{"formula": "Li6SbAs", "sg": "R-3m", "case": "neutral Li vacancy (next to 1 As, 4 Li and 3 Sb), 32-atom host supercell", "xc": "AM05", "calculated highest occupied to lowest unoccupied eigenvalue gap [eV]": 0.000}